First-principles data

tetragonal CuIn2PSe2 (I-4m2)
functional: r2SCAN+rVV10
rigidity modulus: 26.0 GPa
Young's modulus: 69.1 GPa
Poisson coefficient: 0.33
ρ_calc: 5.41 g cm⁻³
inverse volume compressibility: 66.5 GPa
universal anisotropy index (5G_V/GR + KV/KR − 6): 0.89

monoclinic Al2H4O9Si2 (Cc)
functional: r2SCAN+rVV10
rigidity modulus: 25.1 GPa
Young's modulus: 65.8 GPa
Poisson coefficient: 0.31
ρ_calc: 2.65 g cm⁻³
inverse volume compressibility: 54.3 GPa
universal anisotropy index (5G_V/GR + KV/KR − 6): 12
experiment: density 2.602 g/cm³ (nacrite, from X-ray cell); Al2H4O9Si2 (kaolinite, P1): shear modulus 19.7 GPa, Young's modulus 51.97 GPa, Poisson's ratio 0.319, bulk modulus 47.9 GPa